First-principles data

* monoclinic ZrO2 (P21/c), Mg on Zr's site, net spin 1 μB at charge +1 and 0 μB at charge 0: DFT (r2SCAN) (remark: the same atoms are lower as another defect; such energies were too low in their lab check) vertical luminescence energy for conduction-band electron capture, initial defect charge +1 2.71 eV
* cubic Y₂O₃, silicon-on-yttrium substitution (Si(Y)), at the Y site with 6 O neighbors (average distance 2.28 Å), spin moment 1 μB in the 0 charge state and 0 μB in the -1 charge state, with the 0 charge state in a metastable structure: DFT (r2SCAN) (remark: it has rearranged away from the named sites; one charge is never the lowest (negative U); the host also self-traps holes; such energies were too low in their lab check) E_em^vert (h⁺ capture, initial q = -1) 1.69 eV, vertical absorption energy for exciting a valence band electron to the defect at charge 0 4.44 eV
* monoclinic HfO₂, nitrogen–vacancy defect pair (N(O)–V(O)), O sites: CN = 4 to Hf, d_avg = 2.20 Å, and CN = 3 to Hf, d_avg = 2.08 Å, M = 0 μB (q = +1), 1 μB (q = 0): hybrid DFT (HSE06) (remark: the host also self-traps holes; such energies were too low in their lab check) E_em^vert (h⁺ capture, initial q = 0) 2.86 eV, vertical absorption energy for exciting a valence band electron to the defect at charge +1 5.21 eV
* wurtzite GaN (P63mc), Li on Ga's site next to Sc on Ga's site, net spin 2 μB at charge 0 and 1 μB at charge -1: DD-r2SCAN (remark: the spin is unsure; such values missed their lab check) vertical luminescence energy for conduction-band electron capture, initial defect charge 0 2.05 eV, vertical absorption energy for exciting a valence band electron to the defect at charge 0 1.64 eV
* diamond cubic Si, germanium–carbon defect pair (Ge(Si)–Cᵢ), total magnetization (μB): 1 for q = +1, 0 for q = 0: DFT (r2SCAN) (remark: such energies were too low in their lab check) vertical luminescence energy for conduction-band electron capture, initial defect charge +1 0.56 eV, vertical optical transition energy for electron ionization at q = 0 0.73 eV, vertical absorption energy for exciting a valence band electron to the defect at charge +1 0.21 eV
* wurtzite AlN, gallium–vacancy defect pair (Ga(Al)–V(Al)), total magnetization (μB): 1 for q = -2, 0 for q = -3, metastable minimum for q = -2: HISS (remark: such values missed their lab check) vertical luminescence energy for conduction-band electron capture, initial defect charge -2 2.36 eV, vertical optical transition energy for electron ionization at q = -3 4.12 eV, E_em^vert (h⁺ capture, initial q = -3) 2.50 eV, vertical absorption energy for exciting a valence band electron to the defect at charge -2 4.25 eV
* monoclinic Ga₂O₃, oxygen self-interstitial (Oᵢ), total magnetization (μB): 1 for q = -1, 0 for q = -2, metastable minimum for q = -2: DD-r2SCAN (remark: one charge is never the lowest (negative U); the host also self-traps holes; such values missed their lab check) E_em^vert (h⁺ capture, initial q = -2) 1.63 eV
* 4H-SiC (P6₃mc), scandium-on-silicon substitution neighboring a vanadium-on-silicon substitution, Si(k) and Si(k) sites, total magnetization 0 μ_B (q = 0) and 1 μ_B (q = -1), metastable structure at q = 0: hybrid DFT (HSE06) (remark: such energies were too low in their lab check) vertical luminescence energy for conduction-band electron capture, initial defect charge 0 1.20 eV, vertical optical transition energy for electron ionization at q = -1 1.92 eV, E_em^vert (h⁺ capture, initial q = -1) 1.22 eV, vertical absorption energy for exciting a valence band electron to the defect at charge 0 1.94 eV
* rhombohedral AlLaO₃, vacancy on the aluminum sublattice (V(Al)), total magnetization (μB): 1 for q = 0, 0 for q = -1: HISS (remark: the same atoms are lower as another defect; one charge is never the lowest (negative U); such values missed their lab check) vertical luminescence energy for conduction-band electron capture, initial defect charge 0 2.77 eV, vertical optical transition energy for electron ionization at q = -1 6.11 eV, vertical absorption energy for exciting a valence band electron to the defect at charge 0 3.39 eV
* c-In₂O₃, zinc–vacancy defect pair (Zn(In)–V(In)), In sites: CN = 6 to O, d_avg = 2.18 Å, and CN = 6 to O, d_avg = 2.19 Å, M = 2 μB (q = 0), 1 μB (q = -1): DD-r2SCAN (remark: the host also self-traps holes; such values missed their lab check) E_em^vert (h⁺ capture, initial q = -1) 0.63 eV
* zinc-blende ZnS (F-43m), vacancy of S, net spin 0 μB at charge +2 and 1 μB at charge +1: HISS (remark: one charge is never the lowest (negative U); such values missed their lab check) vertical luminescence energy for conduction-band electron capture, initial defect charge +2 0.57 eV, vertical optical transition energy for electron ionization at q = +1 2.58 eV, E_em^vert (h⁺ capture, initial q = +1) 1.34 eV, vertical absorption energy for exciting a valence band electron to the defect at charge +2 3.35 eV
* rutile TiO₂ (P4₂/mnm), vanadium-on-titanium substitution, total magnetization (μB): 0 for q = +1, 1 for q = 0: DD-r2SCAN (remark: depends on the cell's size; the host also self-traps holes; such values missed their lab check) E_em^vert (h⁺ capture, initial q = 0) 0.61 eV, vertical absorption energy for exciting a valence band electron to the defect at charge +1 3.06 eV
* alpha-quartz SiO₂, carbon–fluorine defect pair (C(O)–F(O)), total magnetization (μB): 0 for q = +1, 1 for q = 0: DD-r2SCAN (remark: such values missed their lab check) vertical luminescence energy for conduction-band electron capture, initial defect charge +1 6.28 eV, vertical optical transition energy for electron ionization at q = 0 8.88 eV, E_em^vert (h⁺ capture, initial q = 0) 1.70 eV, vertical absorption energy for exciting a valence band electron to the defect at charge +1 4.30 eV
* wurtzite ZnO (P63mc), F on O's site next to interstitial H, net spin 1 μB at charge +1 and 0 μB at charge 0: DFT (r2SCAN) (remark: one charge is never the lowest (negative U); the pair isn't bound at some charges; such energies were too low in their lab check) vertical luminescence energy for conduction-band electron capture, initial defect charge +1 0.13 eV, vertical absorption energy for exciting a valence band electron to the defect at charge +1 1.13 eV
* alpha-Al₂O₃, carbon-on-aluminum substitution (C(Al)), total magnetization (μB): 0 for q = +1, 1 for q = 0: DFT (r2SCAN) (remark: such energies were too low in their lab check) vertical luminescence energy for conduction-band electron capture, initial defect charge +1 1.52 eV, vertical optical transition energy for electron ionization at q = 0 5.41 eV, E_em^vert (h⁺ capture, initial q = 0) 1.74 eV, vertical absorption energy for exciting a valence band electron to the defect at charge +1 5.63 eV
* CuAu-I ordered InGaAs2 (P-4m2), Pd on Ga's site, net spin 0 μB at charge +1 and 1 μB at charge 0: hybrid DFT (HSE06) (remark: such energies were too low in their lab check) vertical luminescence energy for conduction-band electron capture, initial defect charge +1 0.52 eV, vertical optical transition energy for electron ionization at q = 0 0.63 eV, vertical absorption energy for exciting a valence band electron to the defect at charge +1 0.11 eV
* zinc-blende Si₀.₅Ge₀.₅ (F4̄3m), iridium-on-silicon substitution (Ir(Si)), atomically ordered alloy, net magnetization 0 μB/cell (q = +1), 1 μB/cell (q = 0): hybrid DFT (HSE06) (remark: such energies were too low in their lab check) vertical luminescence energy for conduction-band electron capture, initial defect charge +1 0.45 eV, vertical optical transition energy for electron ionization at q = 0 0.70 eV, E_em^vert (h⁺ capture, initial q = 0) 0.40 eV, vertical absorption energy for exciting a valence band electron to the defect at charge +1 0.65 eV
* hexagonal La₂O₃, copper-on-lanthanum substitution (Cu(La)), total magnetization (μB): 0 for q = 0, 1 for q = -1: DD-r2SCAN (remark: it has rearranged away from the named sites; such values missed their lab check) vertical luminescence energy for conduction-band electron capture, initial defect charge 0 2.87 eV, vertical optical transition energy for electron ionization at q = -1 5.46 eV
* HfZrO4 (Pc), Ge on Hf's site, net spin 1 μB at charge -1 and 0 μB at charge -2: DFT (r2SCAN) (remark: one charge is never the lowest (negative U); the host also self-traps holes; such energies were too low in their lab check) E_em^vert (h⁺ capture, initial q = -2) 1.74 eV, vertical absorption energy for exciting a valence band electron to the defect at charge -1 4.05 eV
* β-Si3N4 (P63/m), interstitial O next to interstitial O, net spin 1 μB at charge -1 and 0 μB at charge -2: HISS (remark: such values missed their lab check) vertical luminescence energy for conduction-band electron capture, initial defect charge -1 1.97 eV, vertical optical transition energy for electron ionization at q = -2 5.27 eV, E_em^vert (h⁺ capture, initial q = -2) 1.35 eV, vertical absorption energy for exciting a valence band electron to the defect at charge -1 4.66 eV
* zircon-type HfSiO₄, vanadium-on-hafnium substitution, total magnetization (μB): 2 for q = -1, 3 for q = -2: DFT (r2SCAN) (remark: such energies were too low in their lab check) vertical luminescence energy for conduction-band electron capture, initial defect charge -1 0.34 eV, vertical optical transition energy for electron ionization at q = -2 2.65 eV, E_em^vert (h⁺ capture, initial q = -2) 3.34 eV, vertical absorption energy for exciting a valence band electron to the defect at charge -1 5.66 eV
* rock-salt MgO, technetium-on-magnesium substitution (Tc(Mg)), total magnetization (μB): 2 for q = +3, 3 for q = +2: HISS (remark: such values missed their lab check) vertical luminescence energy for conduction-band electron capture, initial defect charge +3 6.18 eV, vertical absorption energy for exciting a valence band electron to the defect at charge +3 1.63 eV
* monoclinic ZnGaInO₄ (P2/m), magnesium–nitrogen defect pair (Mg(Zn)–N(O)), with an ordered cation distribution, O site with local environment 2 Ga + 2 Zn, mean neighbour distance 1.99 Å, net spin moment 1 μB when the charge is +2 and 0 μB when it is +1, in a metastable geometry when it is +1: HISS (remark: one charge is never the lowest (negative U); the pair isn't bound at some charges; such values missed their lab check) vertical luminescence energy for conduction-band electron capture, initial defect charge +2 0.54 eV, vertical optical transition energy for electron ionization at q = +1 3.39 eV, E_em^vert (h⁺ capture, initial q = +1) 0.65 eV, vertical absorption energy for exciting a valence band electron to the defect at charge +2 3.51 eV
* zinc-blende ZnSe (F4̄3m), titanium-on-zinc substitution (Ti(Zn)), total magnetization (μB): 0 for q = +2, 1 for q = +1: DD-r2SCAN (remark: such values missed their lab check) vertical luminescence energy for conduction-band electron capture, initial defect charge +2 1.94 eV, vertical optical transition energy for electron ionization at q = +1 2.74 eV, E_em^vert (h⁺ capture, initial q = +1) 0.07 eV, vertical absorption energy for exciting a valence band electron to the defect at charge +2 0.87 eV